DFT results

At the DD-PBE0 on HSE06 geometries level, a fluorine dopant on an oxygen site complexed with a hafnium dopant on a lanthanum site in hexagonal lanthanum oxide (space group P-3m1, No. 164) (charge -1, spin 1/2, on the O site with 6 La at a mean 2.73 Å, about C1 symmetry, nucleus: La with 7 O at 2.39 to 2.99 Å, 3.75 Å from the atom with the most spin) (remark: the cell is far too small for this state; the isotropic part lacks core polarization) shows a ¹³⁹La Fermi contact hyperfine coupling of 21.5 MHz and an anisotropic ¹³⁹La hyperfine coupling constant b (A∥ = a + 2b) of 9.42 MHz.